bare (100) face of TiN, surface N atom (bonded to 5 Ti, and to Si of the adsorbate; level with the adsorbate-free surface's top heavy atom) beside intact adsorbed SiH2, adsorption density 0.86 nm⁻² by r2SCAN+rVV10 => smallest bond length d(N–Ti) 2.14 angstrom, N-Ti bond length (max) 2.22 angstrom, N–Si(ads) bond length 1.81 angstrom